First-principles data

We ran PBEsol ΔSCF on r2SCAN+rVV10 geometries on an F atom (bonded to 3 Cu of the surface) of reacted GeF4 (split into F3Ge (on Cu) and F (on Cu)) on pristine Cu(111) (surface concentration Γ = 1.14 nm⁻²) (remark: not checked against measurements; other products may be lower) and found that its F 1s binding energy shift relative to F bonded to Ge in gas-phase GeF$_4$ (work function of the adsorbate-free surface added) is -5.75 eV.
When a Ga atom (bonded to 4 O; 2.83 Å from the defect) at interstitial H (charge -1; as H on metal; nearest metals In at 1.8 Å, Ga at 2.1 Å, Ga at 2.6 Å, Ga at 2.8 Å and Ga at 2.8 Å) in a-InGaZnO$_4$ cooled at a rate of 3 × 10¹² K/s is calculated with DFT-r2SCAN (remark: not checked against measurements; a learned potential made the glass; usually not the lowest form at this charge; includes a lasting rearrangement of the glass; without the cell's charged background, about 0.2 eV higher per unit of positive charge; with the core hole its sign may differ), the initial-state chemical shift of the Ga 1s binding energy from its mean in the defect-free film is -0.28 eV and the defect-induced initial-state shift in the Ga 1s binding energy of the same atom is 0.00 eV.
We ran RPBE on r2SCAN geometries on Co$_{i}$ in hafnium (space group P6$_3$/mmc, hexagonal) (remark: not checked against measurements) and found that its Co defect formation energy (reference: elemental bulk Co) is 1.21 eV.
We ran HSE06 on r2SCAN geometries on an O atom (bonded to 3 In and 1 Ga; 2.86 Å from the defect) at interstitial H (charge -1; as H on metal; nearest metals In at 1.8 Å, In at 2.2 Å, Ga at 2.6 Å, In at 2.8 Å and In at 3.4 Å) in amorphous phase of In-Ga-Zn-O with 3:1:1 cation stoichiometry (remark: such values missed their lab check; a learned potential made the glass; usually not the lowest form at this charge; includes a lasting rearrangement of the glass) and found that its ¹⁷O quadrupole coupling C_Q (eQV_zz/h) is -3.07 MHz.
We ran harmonic transition-state theory on optB88-vdW//rev-vdW-DF2 on the reaction Si(CH3)(N(C(CH3)(NCH3))(CH3))* → SiN(C(CH3)(NCH3))(CH3)* + CH3* on Co(0001) (remark: the same calculation in rev-vdW-DF2 missed its lab check on barriers) and found that its log10 k$_{fwd}$ (s⁻¹) at 200 °C is -0.3, its log10 k$_{fwd}$ (s⁻¹) at 300 °C is 2.1, its log10 k$_{fwd}$ (s⁻¹) at 400 °C is 3.7 and its log10 of the reverse rate constant in s⁻¹ at 300 °C, per site at unit coverages is 5.7.
We ran optB88-vdW//r2SCAN+rVV10 on the reaction MoCl5 → MoCl4* + Cl* at a full inhibitor layer of methanesulfonic acid (bound by MeSO3H → CH3SO3* + ½ H2; 5.9 per nm²), less one molecule per cell, on bare Mo(110) surface (simulation cell cross-section 1.54 nm²) (remark: not checked against measurements; the reference layer relaxed to a lower form) and found that its adsorbed-product state energy with respect to the isolated reactants is -1.13 eV.
When the third activated complex formed as HF breaks the Si–N bond of Si(NH$_2$)(OH)$_2$-NHSiH$_3$ (a cluster mimicking silicon nitride) in aqueous solution (3 further explicit waters, etchant at 1 mol/L, associative path; at this point: 2 H transfers) is calculated with B3LYP-D4/C-PCM, the interatomic distance r(Si-N) for the bond to the departing group is 1.977 angstrom and the magnitude of the imaginary frequency ν‡ is 798 cm-1.
When one Ar atom on free-standing graphene with a 21.8° tilt boundary of pentagons and heptagons is calculated with HSE06-D3(BJ) on r2SCAN+rVV10 geometries (remark: r2SCAN+rVV10 missed its lab check on the few such cases measured), the physisorption energy (negative if bound) is -0.103 eV.
We ran r2SCAN-D4//ωB97X-D3(BJ) on gaseous ReO(OH) (name: hydroxooxorhenium) (remark: not checked against measurements) and found that its ionisation energy (vertical) is 8.30 eV, its adiabatic ionization energy is 8.26 eV, its vertical first electron affinity is 1.38 eV, its adiabatic electron affinity (EA_a) is 1.59 eV and its anion vertical detachment energy is 1.87 eV.
We ran r2SCAN molecular dynamics on one impact of a neutral 35 eV Ar atom on fluorine-terminated silicon (100) in the 2×1 reconstruction (one F at each end of every dimer) (incident along the normal, on a line that passes 1.31 Å from Si 2.5 Å below the top and 0.63 Å from Si 3.9 Å below the top, slab at 0 K, depths below the host's highest atom, negative above it) (remark: one trajectory, not a mean) and found that its instantaneous penetration depth of the projectile at 570.8 fs is 2.71 angstrom.
We ran r2SCAN on HSE06 geometries on the v$_{Mg}$-v$_{Mg}$ complex in periclase (magnesia) (charge -2, spin 1, about D2h symmetry, nucleus: O with 6 Mg at 2.09 to 2.16 Å, 2.68 Å from the atom with the most spin, mean of 2 alike) (remark: in a test radical the isotropic part was over 25% off the all-electron value) and found that its ¹⁷O Fermi contact term is -11.7 MHz and its axial component of the ¹⁷O hyperfine tensor, (A∥ − A$_{iso}$)/2 is -9.86 MHz.
When an isolated pair of neutral Cu and W atoms (lowest electronic state found, relative to the separate atoms) is calculated with scalar-relativistic LDA (remark: not checked against measurements), the potential energy of interaction with the atoms 0.35 Å apart is 7579.0 eV, the potential energy of interaction with the atoms 0.4 Å apart is 5101.1 eV, the potential energy of interaction with the atoms 0.45 Å apart is 3557.8 eV, the potential energy of interaction with the atoms 0.5 Å apart is 2549.3 eV, the potential energy of interaction with the atoms 0.6 Å apart is 1357.8 eV and the potential energy of interaction with the atoms 0.7 Å apart is 733.0 eV.
We ran r2SCAN with HSE06 band edges on Cr$_{Si}$ in beta-silicon nitride (remark: less sure for a partly filled d or f shell; the host's gap may be too narrow; this method missed its lab check) and found that its (+/0) donor level above the valence band is 1.05 eV, its (+/0) donor level below the conduction band is 4.71 eV, its (0/-) acceptor level above the valence band is 2.98 eV, its (0/-) acceptor level below the conduction band is 2.79 eV, its (-/2-) double acceptor level above the valence band is 4.47 eV and its (-/2-) double acceptor level below the conduction band is 1.29 eV.
We ran r2SCAN+rVV10 on a short-circuited RuAl(110)/wurtzite GaN(0001)/RuAl(110) capacitor (single-domain film of 8 cation layers, abrupt interfaces, CsCl-type RuAl coherently strained to the film) (remark: not checked against measurements) and found that its minimum in-plane principal strain applied to the electrode to match the film (positive for tension) is -7.6 % and its higher principal misfit strain in the electrode fitted to the film (+ tensile, − compressive) is -5.7 %.
We ran r2SCAN + Boltzmann transport with a constant mean free path on theta-Ga$_2$Cu (space group P4/mmm, tetragonal) (cell and coordinates from the r²SCAN meta-GGA) (remark: this method missed its lab check; a component's sign depends on the scattering that is assumed; the bands' parts of the mean Hall coefficient nearly cancel, so unequal scattering could change even its sign) and found that its ordinary low-field Hall coefficient R$_H$ for B ∥ a at 295 K (negative for electrons) is -0.479 ×10⁻¹⁰ m³/C, its weak-field ordinary Hall constant at 295 K for a c-axis field (positive if hole-like) is 0.607 ×10⁻¹⁰ m³/C and its ordinary Hall coefficient R$_0$ in the weak-field limit at 295 K, averaged over directions (negative for electron-like carriers) is -0.117 ×10⁻¹⁰ m³/C.
We ran DFT-r2SCAN on an In atom (bonded to 6 O; 2.43 Å from the defect) at interstitial H (charge -1; as a hydroxyl; nearest metals Zn at 2.0 Å, In at 2.4 Å, In at 2.7 Å, In at 2.7 Å and In at 3.0 Å) in amorphous In-Zn-O with In:Zn = 1:1 (remark: not checked against measurements; a learned potential made the glass; metals trap two of the electrons, and in HSE06 such forms are almost never as stable as charge +1; without the cell's charged background, about 0.2 eV higher per unit of positive charge; with the core hole its sign may differ) and found that its initial-state chemical shift of the In 1s binding energy from its mean in the defect-free film is 0.07 eV and its defect-induced initial-state shift in the In 1s binding energy of the same atom is 0.05 eV.
We ran ωB97M-V/SMD//B3LYP-D4 with 12 explicit outer waters plus a DLPNO-CCSD(T) correction found without them on Sn(OH)$_4$(H$_2$O)$_2$ + C$_3$H$_4$O$_4$ = Sn(C$_3$H$_2$O$_4$)(OH)$_2$(H$_2$O)$_2$ + 2 H$_2$O (aqueous) (ligand, in any protonation state: malonate) (remark: not checked against measurements, and ωB97M-V/SMD's mean absolute error on binding constants is 1.8 log units) and found that its log K value for the reaction at 25 °C is 6.8.
When the gas-phase reaction Co(hfac)2 → Co(hfac) + hfac (hfac: hexafluoroacetylacetonato) is calculated with a collision-limit estimate on ωB97M-V//PBE0-D3(BJ) (remark: not checked against measurements), the upper-bound log10 k(p→∞) at 200 °C, with k in s⁻¹ is -28.5, the upper-bound log10 k(p→∞) at 300 °C, with k in s⁻¹ is -19.8 and the upper-bound log10 k(p→∞) at 400 °C, with k in s⁻¹ is -13.6.
We ran PBE0-D3(BJ) on the gas-phase reaction SiI3OCH3 → SiI2OCH3 + I and found that its ΔH$_r$(T = 298 K) is 284.0 kJ/mol and its ΔrS at 298 K, 1 bar is 143 J/(mol K).
When the reaction AlCl* → Al* + Cl* on Al/Ni-terminated NiAl(110) precovered with 10.7 O per nm² (cell cross-section 0.94 nm^2) is calculated with optB88-vdW//rev-vdW-DF2 (remark: the same calculation in rev-vdW-DF2 missed its lab check on clean surfaces' barriers; the surface itself rearranges; only an estimate, as no saddle converged; the clean surface's value is doubtful; the top lies below the separated reactants or products), the TS energy shift, covered minus clean surface, gas-referenced is -1.60 eV.
When an N atom (in C2H6N; bonded to 2 C, and to Ti of the surface; one of 2 alike) of reacted Sn(NMe2)4 (split into C2H6NSn (on Si and Ti), 2 × C2H6N (on Ti) and C2H6N (on Si)) on bare (001) surface of C54-TiSi$_2$ (surface concentration Γ = 0.64 nm⁻²) is calculated with PBEsol ΔSCF on r2SCAN+rVV10 geometries (remark: its lab check passed, but had no case like this; the thin slab distorts; the surface is metastable, as it has a lower form; other products may be lower), the BE(N 1s) relative to the Fermi edge with single-line experimental calibration is 398.05 eV.
When interstitial H next to interstitial H in 2H-WSe2 (space group P63/mmc) (2H polytype, at the measured lattice, charge 0, Ci but nearly C2h symmetry, local vibrational mode: the 5th highest of 5, a hindered rotation of H2, far from harmonic) is calculated with DFT-r2SCAN, the mode kinetic energy fraction on one of the two defect H atoms is 0.50, the fraction of the mode's kinetic energy on the other of the two defect H atoms is 0.50 and the angle between the c axis and the displacement of one of the two H atoms in the defect is 9 degrees.
When SiClN(C(CH$_3$)(NCH$_3$))(CH$_3$)* → SiN(C(CH$_3$)(NCH$_3$))(CH$_3$)* + Cl* on Si-terminated RhSi(011) (MnP-type, b < a < c) is calculated with rev-vdW-DF2 (remark: the saddle has no imaginary mode on a rigid slab), the TS Si···Cl distance (bond cleavage) is 2.34 angstrom, the net atomic Bader charges summed over the adsorbate in the transition state is -0.11 e and the zero-point vibrational energy correction to the forward reaction barrier is -0.02 eV.
We ran ωB97M-V//r2SCAN+rVV10 on the etch step (*O)Si(CH3)3 + H2O(g) → *OH + Si(CH3)3(OH)(g) (H2O breaking the last Si-O back bond) on tetragonal α-cristobalite SiO$_2$(101) slab covered by 2.4 OSi(CH3)3 and 2.4 OH per nm² (1.63 nm^2 surface supercell) (remark: r2SCAN+rVV10 missed its lab check on barriers; a higher saddle may lie on the way) and found that its ΔE‡ relative to the adsorbed state is 1.80 eV, its transition state energy with respect to the separated reactants is 1.06 eV and its reverse barrier height referenced to the adsorbed products is 1.68 eV.